DFT results

TASK predicts that the tantalum nickel arsenide TaNiAs in #189 has a density of states within about 0.2 eV of the Fermi level of 0.481 states/eV per atom.